With HSE06@PBE, we obtain for Zn2SSe (No. 156) (-3% biaxial strain parallel to (0001)) a theoretical band gap of 2.50 eV.

With PBE, we obtain for a 2D sheet of MoTaSe4 a theoretical band gap of 0.00 eV.